First-principles data

calcium scandium titanium oxide CaSc2TiO6 (space group R3, rhombohedral), fluorine on the oxygen site (F(O)), site 9b at 0.08 0.71 0.28, in the growth that favours it most by r2SCAN with HSE06 band edges (remark: further charges may be stable) -> formation energy with the Fermi level at midgap -1.04 eV
cesium peroxide (space group Immm, orthorhombic), missing cesium atom (v(Cs)), in the growth that favours it most by r2SCAN+rVV10 with HSE06 band edges (remark: further charges may be stable) -> formation energy with the Fermi level at midgap 0.42 eV
chalcopyrite MgSnAs2 (space group I-42d), Li on Mg's site, in the growth that favours it most by r2SCAN+rVV10 with HSE06 band edges -> formation energy with the Fermi level at midgap 0.58 eV
CdAlSbTe (space group R3m, rhombohedral), fluorine on the tellurium site (F(Te)), in the growth that favours it most by r2SCAN+rVV10 with HSE06 band edges -> formation energy with the Fermi level at midgap 1.71 eV
ordered In0.125Ga0.875As (space group F-43m, cubic), silicon on the gallium site (Si(Ga)), site 24g at 0.0 0.25 0.25, in the growth that favours it most by r2SCAN with HSE06 band edges (remark: further charges may be stable) -> formation energy with the Fermi level at midgap 0.25 eV
Ga4SiO8 (space group C2/m, monoclinic), interstitial oxygen (O(i)), in the growth that favours it most by r2SCAN with HSE06 band edges -> formation energy with the Fermi level at midgap 2.96 eV
PdGeO4 (space group C2/m, monoclinic), hydrogen in an interstitial position (H(i)), in equilibrium with the phases into which the crystal would decompose by r2SCAN+rVV10 with HSE06 band edges (remark: further charges may be stable) -> formation energy with the Fermi level at midgap -0.09 eV
RbKS (space group Pnma), interstitial H, in the growth that favours it most by r2SCAN+rVV10 with HSE06 band edges -> formation energy with the Fermi level at midgap 1.31 eV